First-principles data

MgAl2O4 spinel (Fd-3m), Rh substitutional on Mg by r²SCAN (remark: the spin is unsure) => Rh site-projected magnetic moment inside the PAW augmentation sphere, defect charge +2 0.68 μB, Rh site-projected magnetic moment inside the PAW augmentation sphere, defect charge +1 1.46 μB, Rh site-projected magnetic moment inside the PAW augmentation sphere, defect charge 0 2.29 μB, Rh site-projected magnetic moment inside the PAW augmentation sphere, defect charge -1 1.65 μB